According to r²SCAN+rVV10, hexagonal MnPdGa intermetallic (P63/mmc, no. 194) has a net spin moment of 1.35 μ_B/atom.

At the r2SCAN level, trigonal Re3Ti3Si2B (P3, no. 143) shows a formation energy per atom of -0.71 eV per atom.

At the r²SCAN+rVV10 level, monoclinic NaKAs2Te2O12 (P2, no. 3) shows a calculated bandgap energy of 3.69 eV.

At the r2SCAN level, monoclinic zirconium cobalt germanide Zr2CoGe2 (C2/m, no. 12) shows a magnitude of the spin polarization at the Fermi level of 0.0 %.